First-principles data

bare monoclinic-phase ZrO2 (-111) substrate, surface Zr atom (bonded to 6 O, and to O of the adsorbate; 0.8 Å below the adsorbate-free surface's top heavy atom; one of 2 alike) beside intact adsorbed acetic acid, surface concentration Γ = 0.75 nm⁻² by HSE06 ΔSCF on r2SCAN+rVV10 geometries (remark: its lab check passed, but had no case like this; at best metastable, as a reacted form is lower; less sure for a transition metal in a compound) → Zr 3d5/2 relative binding energy (substrate line set to zero) -0.09 eV